Simulation summary

r2SCAN meta-GGA gives KNaS (space group P-43m) a volume of 28.2 Å^3/atom.